Calculated properties

Task: estimate the HISS result for the (V_O–Li_Ga) defect complex in β-gallium oxide [C2/m] (on the Ga site with 4 O neighbours at a mean 1.84 Å and the O site with 3 Ga neighbours at a mean 1.91 Å, net spin 1 μB at charge +1 and 0 μB at charge 0) (remark: the host also self-traps holes; from an extrapolated curve; such barriers missed their lab check, and real ones can be far lower).
Answer: classical hole trapping barrier from configuration-coordinate potential energy curves, defect charge 0 before capture 0.01 eV

Task: estimate the HSE result for a vacancy of N next to interstitial H in beta-Si3N4 [P63/m] (on the N site with 3 Si neighbours at a mean 1.74 Å, net spin 1 μB at charge -1 and 0 μB at charge -2, in a metastable form at charge -1) (remark: one charge is never the lowest (negative U); such barriers missed their lab check, and real ones can be far lower).
Answer: electron capture barrier Eb (classical, CCD, initial charge state q = -1) 0.49 eV, Eb (Marcus), electron capture, q = -1 0.52 eV and non-radiative hole-capture barrier by Marcus theory, starting from charge state -2 1.33 eV

Q: What does DD-r2SCAN give for the In_Sn defect in rutile tin dioxide (net spin 2 μB at charge +1 and 1 μB at charge 0) (remark: from an extrapolated curve; such barriers missed their lab check, and real ones can be far lower)?
A: The electron capture barrier Eb (classical, CCD, initial charge state q = +1) is 0.50 eV, the Eb (Marcus), electron capture, q = +1 is 0.57 eV, the classical hole trapping barrier from configuration-coordinate potential energy curves, defect charge 0 before capture is 0.02 eV and the non-radiative hole-capture barrier by Marcus theory, starting from charge state 0 is 0.03 eV.

Q: What does r²SCAN give for the Y_Ti defect in anatase titanium dioxide [I41/amd] (net spin 1 μB at charge 0 and 0 μB at charge -1) (remark: the same atoms are lower as another defect; the host also self-traps holes; from an extrapolated curve; such barriers missed their lab check, and real ones can be far lower)?
A: The classical hole trapping barrier from configuration-coordinate potential energy curves, defect charge -1 before capture is 0.14 eV and the non-radiative hole-capture barrier by Marcus theory, starting from charge state -1 is 0.16 eV.

Task: estimate the DD-r2SCAN result for the (H_i–V_O) defect complex in monoclinic hafnium oxide (on the O site with 3 Hf neighbours at a mean 2.08 Å, net spin 1 μB at charge 0 and 0 μB at charge -1, in a metastable form at charge -1) (remark: one charge is never the lowest (negative U); one vibration describes it poorly; such barriers missed their lab check, and real ones can be far lower).
Answer: electron capture barrier Eb (classical, CCD, initial charge state q = 0) 0.02 eV and Eb (Marcus), electron capture, q = 0 0.05 eV

Q: What does r²SCAN give for interstitial F next to interstitial H in wurtzite GaN [P63mc] (net spin 0 μB at charge +2 and 1 μB at charge +1) (remark: the same atoms are lower as another defect; it has rearranged away from the named sites; one vibration describes it poorly; such barriers missed their lab check, and real ones can be far lower)?
A: The classical hole trapping barrier from configuration-coordinate potential energy curves, defect charge +1 before capture is 0.88 eV.

Q: What does HSE give for the (V_Ga–Al_Ga) defect complex in InGaZnO4 (IGZO) [P2/m] (with its cations ordered, net spin 1 μB at charge 0 and 0 μB at charge -1) (remark: one charge is never the lowest (negative U); the carrier changes its orbital on the way; from an extrapolated curve; such barriers missed their lab check, and real ones can be far lower)?
A: The classical hole trapping barrier from configuration-coordinate potential energy curves, defect charge -1 before capture is 0.03 eV.

Q: What does HSE give for the (V_O–Ga_Zn) defect complex in zincite (zinc oxide) (net spin 0 μB at charge +3 and 1 μB at charge +2, in a metastable form at charge +2) (remark: one charge is never the lowest (negative U); the pair isn't bound at some charges; such barriers missed their lab check, and real ones can be far lower)?
A: The classical hole trapping barrier from configuration-coordinate potential energy curves, defect charge +2 before capture is 0.07 eV.

Q: What does HISS give for the Ru_i defect in c-silicon (net spin 1 μB at charge +1 and 2 μB at charge 0) (remark: from an extrapolated curve; such barriers missed their lab check, and real ones can be far lower)?
A: The classical hole trapping barrier from configuration-coordinate potential energy curves, defect charge 0 before capture is 0.15 eV.

Task: estimate the DD-r2SCAN result for N on O's site in rutile GeO2 [P42/mnm] (net spin 1 μB at charge +2 and 0 μB at charge +1, in a metastable form at charge +2) (remark: one charge is never the lowest (negative U); such barriers missed their lab check, and real ones can be far lower).
Answer: electron capture barrier Eb (classical, CCD, initial charge state q = +2) 0.43 eV

Q: What does HSE give for N on O's site next to interstitial F in α-quartz SiO2 [P3221] (net spin 1 μB at charge +1 and 0 μB at charge 0) (remark: from an extrapolated curve; such barriers missed their lab check, and real ones can be far lower)?
A: The classical hole trapping barrier from configuration-coordinate potential energy curves, defect charge 0 before capture is 0.02 eV.

Q: What does HISS give for the (F_i–V_Si) defect complex in 4H-silicon carbide (on the hexagonal site of Si, net spin 0 μB at charge +1 and 1 μB at charge 0) (remark: the same atoms are lower as another defect; the spin is unsure; such barriers missed their lab check, and real ones can be far lower)?
A: The classical hole trapping barrier from configuration-coordinate potential energy curves, defect charge 0 before capture is 0.00 eV and the non-radiative hole-capture barrier by Marcus theory, starting from charge state 0 is 0.01 eV.

Q: What does HISS give for the N_O defect in bixbyite indium oxide [Ia-3] (net spin 2 μB at charge +3 and 1 μB at charge +2) (remark: from an extrapolated curve; such barriers missed their lab check, and real ones can be far lower)?
A: The electron capture barrier Eb (classical, CCD, initial charge state q = +3) is 0.01 eV.

Q: What does HSE give for the (H_i–V_O) defect complex in ordered Hf0.5Zr0.5O2 [Pc] (on the O site with 2 Hf + 1 Zr neighbours at a mean 2.11 Å, net spin 0 μB at charge +3 and 1 μB at charge +2) (remark: one charge is never the lowest (negative U); the pair isn't bound at some charges; from an extrapolated curve; such barriers missed their lab check, and real ones can be far lower)?
A: The electron capture barrier Eb (classical, CCD, initial charge state q = +3) is 0.13 eV.

Q: What does DD-r2SCAN give for the S_C defect in diamond (carbon) (net spin 0 μB at charge 0 and 1 μB at charge -1) (remark: a lower electronic state was found; from an extrapolated curve; such barriers missed their lab check, and real ones can be far lower)?
A: The electron capture barrier Eb (classical, CCD, initial charge state q = 0) is 0.01 eV.

Task: estimate the HISS result for the Al_N defect in wurtzite aluminum nitride [P63mc] (net spin 2 μB at charge +2 and 3 μB at charge +1) (remark: such barriers missed their lab check, and real ones can be far lower).
Answer: electron capture barrier Eb (classical, CCD, initial charge state q = +2) 2.14 eV, Eb (Marcus), electron capture, q = +2 0.81 eV and non-radiative hole-capture barrier by Marcus theory, starting from charge state +1 0.63 eV

Q: What does r²SCAN give for interstitial O in hexagonal La2O3 [P-3m1] (net spin 1 μB at charge -1 and 0 μB at charge -2) (remark: one charge is never the lowest (negative U); such barriers missed their lab check, and real ones can be far lower)?
A: The electron capture barrier Eb (classical, CCD, initial charge state q = -1) is 0.75 eV.

Task: estimate the HISS result for the (V_O–V_O) defect complex in sapphire (alumina) (net spin 1 μB at charge +3 and 0 μB at charge +2) (remark: one charge is never the lowest (negative U); a lower electronic state was found; the pair isn't bound at some charges; such barriers missed their lab check, and real ones can be far lower).
Answer: classical hole trapping barrier from configuration-coordinate potential energy curves, defect charge +2 before capture 0.66 eV and non-radiative hole-capture barrier by Marcus theory, starting from charge state +2 0.65 eV

Task: estimate the HISS result for the Ni_Si defect in Si2N2O (disilicon dinitride oxide) [Cmc21] (net spin 3 μB at charge -1 and 2 μB at charge -2) (remark: from an extrapolated curve; such barriers missed their lab check, and real ones can be far lower).
Answer: electron capture barrier Eb (classical, CCD, initial charge state q = -1) 2.33 eV

Task: estimate the HISS result for a vacancy of N in BN [F-43m] (net spin 0 μB at charge +3 and 1 μB at charge +2) (remark: such barriers missed their lab check, and real ones can be far lower).
Answer: classical hole trapping barrier from configuration-coordinate potential energy curves, defect charge +2 before capture 0.00 eV and non-radiative hole-capture barrier by Marcus theory, starting from charge state +2 0.00 eV

Q: What does HSE give for the Cu_Ga defect in gallium antimonide-I (net spin 1 μB at charge -1 and 0 μB at charge -2) (remark: depends on the cell's size; from an extrapolated curve; such barriers missed their lab check, and real ones can be far lower)?
A: The classical hole trapping barrier from configuration-coordinate potential energy curves, defect charge -2 before capture is 0.39 eV.

Task: estimate the DD-r2SCAN result for the N_i defect in monoclinic zirconia (net spin 0 μB at charge +1 and 1 μB at charge 0, in a metastable form at charge +1) (remark: a lower electronic state was found; one charge is never the lowest (negative U); one vibration describes it poorly; from an extrapolated curve; such barriers missed their lab check, and real ones can be far lower).
Answer: electron capture barrier Eb (classical, CCD, initial charge state q = +1) 0.19 eV

Q: What does HISS give for the Si_Y defect in cubic yttrium oxide [Ia-3] (on the Y site with 6 O neighbours at a mean 2.28 Å, net spin 0 μB at charge -1 and 1 μB at charge -2, in a metastable form at charge -2) (remark: it has rearranged away from the named sites; from an extrapolated curve; such barriers missed their lab check, and real ones can be far lower)?
A: The electron capture barrier Eb (classical, CCD, initial charge state q = -1) is 0.28 eV and the Eb (Marcus), electron capture, q = -1 is 0.28 eV.

Task: estimate the DD-r2SCAN result for Ni on Zn's site in zinc-blende ZnS [F-43m] (net spin 2 μB at charge 0 and 1 μB at charge -1) (remark: such barriers missed their lab check, and real ones can be far lower).
Answer: electron capture barrier Eb (classical, CCD, initial charge state q = 0) 0.85 eV and Eb (Marcus), electron capture, q = 0 0.76 eV